First-principles data

r2SCAN predicts that La3Ga5ZrO14 (P321) has a bulk modulus divided by modulus of rigidity of 2.81, a P-wave velocity V$_P$ of 5.84 km s⁻¹, a transverse acoustic velocity of 2.87 km s⁻¹, a mean sound velocity v$_m$ of 3.22 km s⁻¹, a T$_D$ of 403 K and a κ$_{ph}$,min of 1.1 W/(m·K). r2SCAN gives orthorhombic GdYO$_3$ (Pnma, #62) a bulk modulus divided by modulus of rigidity of 2.34, a P-wave velocity V$_P$ of 5.83 km s⁻¹, a transverse acoustic velocity of 3.04 km s⁻¹, a mean sound velocity v$_m$ of 3.40 km s⁻¹, a T$_D$ of 416 K and a κ$_{ph}$,min of 1.1 W/(m·K). r2SCAN gives Ni3Al4 (Ia-3d) (remark: metallic, and in good metals electrons carry most of the heat) a bulk modulus divided by modulus of rigidity of 1.53, a P-wave velocity V$_P$ of 7.45 km s⁻¹, a transverse acoustic velocity of 4.40 km s⁻¹, a mean sound velocity v$_m$ of 4.88 km s⁻¹, a T$_D$ of 618 K and a κ$_{ph}$,min of 1.6 W/(m·K). r2SCAN predicts that monoclinic ordered CaHf$_{0.5}$Zr$_{0.5}$O$_3$ (P2$_1$/c, #14) has a bulk modulus divided by modulus of rigidity of 1.71, a P-wave velocity V$_P$ of 7.15 km s⁻¹, a transverse acoustic velocity of 4.10 km s⁻¹, a mean sound velocity v$_m$ of 4.55 km s⁻¹, a T$_D$ of 580 K and a κ$_{ph}$,min of 1.6 W/(m·K). r2SCAN gives orthorhombic SrPtAl$_4$ (Cmcm, #63) (remark: metallic, and in good metals electrons carry most of the heat) a bulk modulus divided by modulus of rigidity of 1.41, a P-wave velocity V$_P$ of 5.18 km s⁻¹, a transverse acoustic velocity of 3.13 km s⁻¹, a mean sound velocity v$_m$ of 3.46 km s⁻¹, a T$_D$ of 380 K and a κ$_{ph}$,min of 0.87 W/(m·K). r2SCAN gives trigonal CaAgAlF$_6$ (P$\bar{3}$1c, #163) a bulk modulus divided by modulus of rigidity of 3.20, a P-wave velocity V$_P$ of 4.34 km s⁻¹, a transverse acoustic velocity of 2.04 km s⁻¹, a mean sound velocity v$_m$ of 2.29 km s⁻¹, a T$_D$ of 284 K and a κ$_{ph}$,min of 0.81 W/(m·K). r2SCAN+rVV10 gives C22H28N6O8Zn (P-1) a bulk modulus divided by modulus of rigidity of 2.86, a P-wave velocity V$_P$ of 4.48 km s⁻¹, a transverse acoustic velocity of 2.19 km s⁻¹, a mean sound velocity v$_m$ of 2.46 km s⁻¹, a T$_D$ of 359 K and a κ$_{ph}$,min of 1.2 W/(m·K). r2SCAN gives tetragonal TiAgGa$_2$ (P4/mmm, #123) (remark: metallic, and in good metals electrons carry most of the heat) a bulk modulus divided by modulus of rigidity of 2.13, a P-wave velocity V$_P$ of 4.97 km s⁻¹, a transverse acoustic velocity of 2.67 km s⁻¹, a mean sound velocity v$_m$ of 2.98 km s⁻¹, a T$_D$ of 353 K and a κ$_{ph}$,min of 0.91 W/(m·K). r2SCAN gives hexagonal MnFe$_6$Ge$_6$ (P6/mmm, #191) (remark: metallic, and in good metals electrons carry most of the heat) a bulk modulus divided by modulus of rigidity of 1.73, a P-wave velocity V$_P$ of 5.35 km s⁻¹, a transverse acoustic velocity of 3.06 km s⁻¹, a mean sound velocity v$_m$ of 3.40 km s⁻¹, a T$_D$ of 424 K and a κ$_{ph}$,min of 1.1 W/(m·K). r2SCAN predicts that NiCu2Sn4 (C2/m) (remark: metallic, and in good metals electrons carry most of the heat) has a bulk modulus divided by modulus of rigidity of 2.14, a P-wave velocity V$_P$ of 4.21 km s⁻¹, a transverse acoustic velocity of 2.26 km s⁻¹, a mean sound velocity v$_m$ of 2.52 km s⁻¹, a T$_D$ of 282 K and a κ$_{ph}$,min of 0.68 W/(m·K). r2SCAN predicts that Mg8Ga2Al (Immm) (remark: metallic, and in good metals electrons carry most of the heat) has a bulk modulus divided by modulus of rigidity of 2.71, a P-wave velocity V$_P$ of 5.16 km s⁻¹, a transverse acoustic velocity of 2.57 km s⁻¹, a mean sound velocity v$_m$ of 2.88 km s⁻¹, a T$_D$ of 313 K and a κ$_{ph}$,min of 0.76 W/(m·K). r2SCAN gives tetragonal Pd$_2$Pt$_5$Cu (I4/mmm, #139) (remark: metallic, and in good metals electrons carry most of the heat) a bulk modulus divided by modulus of rigidity of 3.28, a P-wave velocity V$_P$ of 4.34 km s⁻¹, a transverse acoustic velocity of 2.02 km s⁻¹, a mean sound velocity v$_m$ of 2.27 km s⁻¹, a T$_D$ of 276 K and a κ$_{ph}$,min of 0.78 W/(m·K).